PBEsol predicts that NbW2Mo4(100) surface (space group Fmmm) (film 6.3 angstroms in thickness) has a work function of 4.06 eV.
HSE06+D3 gives Zr2TiSn2Se10 (space group C2/m) a computed minimum direct energy gap of 1.141 eV.
SCAN gives Ba2PN3(110) surface (space group Cmcm) (film 16.4 angstroms in thickness) an EA of 1.33 eV.
PBEsol predicts that a (010) film of Ag3O4 (about 9 Å thick, with N for the outermost O) has a density of states within about 0.2 eV of the Fermi energy of 0.415 states/eV per atom.